Relaxed structures from a DFT study of Ca on Ga's site next to P on N's site in GaN (P63mc)

They can include metastable forms and reference structures, such as a clean host or a free molecule. Learned potentials proposed many of the starting structures, and made any amorphous part.

A periodic cell (CaGa77N77P, charge +1), relaxed in HSE06:
156
Lattice="11.1438 -2.7574 5.1846 -1.592 -8.2721 10.3692 6.3679 -5.5148 -10.3692" pbc="T T T"
N 7.947 -6.382 -8.402
Ga 6.358 -7.32 -7.753
N 6.368 -7.381 -5.796
N 9.552 -7.394 -5.837
N 12.673 -7.375 -5.834
N 4.708 -4.693 -5.682
Ga 6.371 -9.224 -5.164
Ga 11.116 -6.447 -5.19
Ga 4.749 -6.527 -5.143
Ga 7.985 -6.527 -5.138
N 9.573 -9.205 -3.251
N 6.378 -9.205 -3.194
N 12.736 -9.198 -3.24
N 15.913 -9.144 -3.208
N 4.774 -6.457 -3.211
N 7.977 -6.458 -3.206
N 11.116 -6.433 -3.238
N 3.175 -3.686 -3.204
N 6.37 -3.731 -3.138
Ga 7.999 -10.147 -2.637
Ga 11.153 -10.137 -2.613
Ga 14.312 -10.132 -2.596
Ga 9.557 -7.38 -2.581
Ga 12.685 -7.36 -2.601
Ga 6.377 -7.342 -2.606
Ga 4.747 -4.623 -2.555
Ga 7.996 -4.624 -2.556
Ga 4.782 -10.096 -2.523
Ga 15.725 -7.384 -2.425
N 6.558 -12.966 -0.706
N 8.029 -10.138 -0.687
N 11.164 -10.127 -0.664
N 3.134 -7.238 -0.69
N 6.407 -7.246 -0.678
N 14.314 -10.155 -0.64
N 9.561 -7.36 -0.633
N 12.724 -7.365 -0.647
N 4.775 -4.592 -0.62
N 7.99 -4.571 -0.624
N 11.154 -4.605 -0.641
N 3.218 -1.871 -0.647
N 4.775 -9.876 -0.485
Ga 6.552 -9.065 -0.164
Ga 8.029 -11.989 -0.041
Ga 11.177 -11.963 -0.034
Ga 14.332 -11.987 0.005
Ga 9.596 -9.2 -0.01
Ga 12.734 -9.202 -0.016
Ga 14.286 -6.454 0.047
Ga 4.773 -6.422 -0.021
Ga 8.001 -6.39 0.008
Ga 11.145 -6.435 0.006
Ga 3.181 -3.686 -0.001
Ga 6.378 -3.679 -0.004
Ga 1.641 -0.94 -0.02
Ca 4.78 -12.07 0.214
Ga 4.773 -9.566 1.645
N 3.002 -8.991 1.806
N 6.544 -8.997 1.809
N 9.549 -14.701 1.94
N 8.013 -11.943 1.932
N 11.161 -11.94 1.921
N 9.572 -9.183 1.941
N 12.725 -9.178 1.932
N 4.771 -6.423 1.935
N 6.371 -3.673 1.949
N 9.574 -3.666 1.943
N 14.334 -11.956 1.98
N 1.533 -6.362 1.951
N 8.003 -6.373 1.953
N 11.146 -6.423 1.955
N 3.17 -3.665 1.952
Ga 7.977 -10.1 2.549
Ga 9.597 -12.867 2.578
Ga 12.721 -12.89 2.551
Ga 11.15 -10.11 2.579
Ga 14.305 -10.09 2.561
Ga 9.562 -7.344 2.585
Ga 12.718 -7.347 2.601
Ga 3.126 -7.244 2.574
Ga 6.416 -7.25 2.579
Ga 4.775 -4.579 2.576
Ga 7.983 -4.558 2.597
Ga 11.153 -4.583 2.595
Ga 1.561 -4.547 2.599
Ga 3.19 -1.836 2.585
Ga 6.361 -1.841 2.585
Ga 6.554 -12.897 2.756
P 4.772 -11.351 2.898
N 4.774 -10.43 4.423
N 14.137 -15.723 4.492
N 9.543 -12.882 4.534
N 12.672 -12.891 4.5
N 1.588 -10.154 4.505
N 7.964 -10.15 4.506
N 11.133 -10.111 4.535
N 3.198 -7.414 4.511
N 6.349 -7.423 4.518
N 9.546 -7.36 4.539
N 12.708 -7.316 4.548
N 4.776 -4.638 4.527
N 7.927 -4.651 4.55
N 1.595 -4.617 4.551
N 11.138 -4.571 4.559
N 6.428 -12.964 4.686
Ga 14.147 -11.813 5.018
Ga 3.177 -9.27 5.101
Ga 6.372 -9.275 5.106
Ga 12.671 -14.74 5.159
Ga 7.99 -11.964 5.232
Ga 11.111 -11.947 5.177
Ga 9.542 -9.194 5.169
Ga 12.687 -9.135 5.184
Ga 1.601 -6.467 5.163
Ga 4.777 -6.473 5.161
Ga 7.943 -6.478 5.178
Ga 11.121 -6.407 5.188
Ga 3.199 -3.711 5.169
Ga 6.354 -3.697 5.172
Ga 9.496 -3.701 5.175
Ga 4.772 -12.176 5.359
N 12.675 -14.699 7.127
N 11.121 -11.938 7.127
N 3.212 -9.238 7.062
N 6.349 -9.233 7.069
N 9.535 -9.183 7.123
N 1.624 -6.46 7.098
N 4.789 -6.458 7.108
N 7.957 -6.449 7.128
N 11.118 -6.389 7.145
N 7.969 -11.945 7.165
Ga 12.718 -12.856 7.736
Ga 3.206 -7.391 7.735
Ga 6.369 -7.386 7.745
Ga 9.555 -12.874 7.785
Ga 1.602 -10.117 7.77
Ga 4.78 -10.136 7.774
Ga 7.959 -10.108 7.776
Ga 11.12 -10.099 7.772
Ga 0.041 -7.377 7.772
Ga 9.55 -7.352 7.781
N 4.786 -10.122 9.714
N 7.977 -10.101 9.729
N 11.14 -10.123 9.729
N 3.251 -7.379 9.689
N 6.391 -7.38 9.702
N 9.562 -7.369 9.74
Ga 11.15 -11.963 10.355
Ga 7.985 -11.936 10.371
Ga 3.201 -9.201 10.355
Ga 6.371 -9.207 10.355
Ga 9.56 -9.194 10.406
N 11.16 -11.968 12.298
N 6.354 -9.199 12.294
N 9.562 -9.178 12.387
Ga 7.938 -10.116 12.97

A periodic cell (CaGa77N77P, charge -1), relaxed in HSE06:
156
Lattice="11.1438 -2.7574 5.1846 -1.592 -8.2721 10.3692 6.3679 -5.5148 -10.3692" pbc="T T T"
N 8.007 -6.508 -8.411
Ga 6.359 -7.331 -7.786
N 9.533 -7.368 -5.82
N 12.658 -7.359 -5.824
N 6.357 -7.337 -5.831
N 4.723 -4.627 -5.762
Ga 6.386 -9.174 -5.213
Ga 4.76 -6.456 -5.158
Ga 7.954 -6.452 -5.162
Ga 11.107 -6.436 -5.179
N 6.413 -9.16 -3.277
N 6.363 -3.683 -3.267
N 15.859 -9.262 -3.23
N 9.551 -9.192 -3.224
N 12.715 -9.2 -3.229
N 4.772 -6.451 -3.212
N 7.955 -6.433 -3.218
N 11.1 -6.433 -3.228
N 14.228 -6.442 -3.227
N 3.179 -3.685 -3.214
Ga 4.786 -9.978 -2.661
Ga 14.288 -10.155 -2.592
Ga 7.96 -10.112 -2.588
Ga 11.134 -10.119 -2.587
Ga 9.531 -7.357 -2.578
Ga 12.671 -7.361 -2.585
Ga 6.373 -7.345 -2.57
Ga 4.783 -4.602 -2.604
Ga 7.954 -4.587 -2.613
Ga 15.729 -7.458 -2.523
N 4.781 -9.751 -0.778
N 7.97 -4.577 -0.66
N 11.149 -4.607 -0.654
Ca 4.781 -11.949 -0.628
N 7.956 -10.118 -0.631
N 11.144 -10.108 -0.632
N 14.312 -10.112 -0.641
N 9.553 -7.355 -0.627
N 12.719 -7.354 -0.63
N 3.144 -7.283 -0.629
N 6.41 -7.294 -0.629
N 4.796 -4.606 -0.648
N 3.225 -1.901 -0.632
Ga 8.017 -11.979 0.002
Ga 11.182 -11.945 0.012
Ga 14.323 -11.945 -0.021
Ga 9.545 -9.196 0.009
Ga 12.729 -9.188 0.008
Ga 3.187 -9.133 0
Ga 6.375 -9.137 0.005
Ga 4.783 -6.437 -0.008
Ga 7.98 -6.402 0.005
Ga 11.138 -6.436 0.01
Ga 14.305 -6.433 0.026
Ga 3.204 -3.709 -0.003
Ga 6.376 -3.678 -0.006
Ga 1.643 -0.948 -0.001
P 4.772 -11.952 1.89
N 14.302 -11.918 1.913
N 3.203 -3.709 1.95
N 9.555 -3.714 1.904
N 9.556 -14.712 1.951
N 8.055 -11.956 1.964
N 11.183 -11.94 1.964
N 9.554 -9.191 1.962
N 12.728 -9.179 1.959
N 3.146 -9.11 1.958
N 6.411 -9.117 1.964
N 1.563 -6.405 1.962
N 4.784 -6.429 1.953
N 7.982 -6.412 1.955
N 11.142 -6.433 1.962
N 6.378 -3.676 1.951
Ga 9.614 -12.875 2.602
Ga 12.758 -12.869 2.598
Ga 7.956 -10.116 2.595
Ga 11.145 -10.106 2.6
Ga 14.312 -10.097 2.611
Ga 9.554 -7.353 2.598
Ga 3.163 -7.299 2.59
Ga 6.395 -7.309 2.6
Ga 12.729 -7.348 2.605
Ga 1.586 -4.573 2.582
Ga 4.791 -4.602 2.594
Ga 7.967 -4.592 2.605
Ga 11.145 -4.592 2.592
Ga 3.214 -1.884 2.594
Ga 6.362 -1.841 2.598
Ga 6.552 -12.972 2.662
Ga 4.776 -9.902 2.663
N 14.017 -15.797 4.399
N 1.602 -10.119 4.54
N 3.183 -7.344 4.54
N 7.92 -4.656 4.55
N 1.598 -4.584 4.528
N 4.769 -4.605 4.547
N 11.14 -4.576 4.549
N 6.417 -12.892 4.609
N 9.567 -12.868 4.56
N 12.751 -12.873 4.555
N 4.77 -10.062 4.609
N 7.958 -10.111 4.555
N 11.137 -10.111 4.554
N 6.361 -7.363 4.554
N 9.552 -7.357 4.553
N 12.72 -7.332 4.555
Ga 4.771 -11.953 5.115
Ga 12.681 -14.735 5.182
Ga 11.161 -11.951 5.192
Ga 7.984 -11.941 5.211
Ga 3.166 -9.174 5.208
Ga 6.376 -9.189 5.212
Ga 9.55 -9.193 5.189
Ga 12.709 -9.161 5.194
Ga 7.95 -6.461 5.194
Ga 1.604 -6.416 5.16
Ga 4.776 -6.437 5.186
Ga 11.134 -6.412 5.188
Ga 3.186 -3.683 5.191
Ga 6.36 -3.681 5.179
Ga 9.499 -3.698 5.181
N 11.145 -11.944 7.147
N 9.552 -9.19 7.144
N 7.95 -6.47 7.146
N 1.639 -6.413 7.094
N 4.782 -6.438 7.136
N 11.133 -6.422 7.142
N 7.969 -11.936 7.158
N 3.172 -9.187 7.154
N 6.372 -9.203 7.159
Ga 0.116 -7.418 7.705
Ga 9.554 -12.872 7.771
Ga 12.747 -12.874 7.769
Ga 1.595 -10.125 7.796
Ga 4.768 -10.127 7.758
Ga 7.969 -10.104 7.796
Ga 11.138 -10.108 7.787
Ga 3.199 -7.351 7.794
Ga 6.359 -7.367 7.776
Ga 9.555 -7.357 7.785
N 0.317 -7.532 9.588
N 4.781 -10.122 9.711
N 11.143 -10.108 9.747
N 3.267 -7.356 9.737
N 6.384 -7.353 9.716
N 9.562 -7.354 9.746
N 7.976 -10.099 9.752
Ga 7.969 -11.956 10.338
Ga 11.149 -11.967 10.341
Ga 6.355 -9.186 10.339
Ga 3.193 -9.197 10.36
Ga 9.56 -9.186 10.417
N 11.152 -11.998 12.276
N 6.328 -9.171 12.275
N 9.56 -9.186 12.404
Ga 7.856 -10.167 12.885
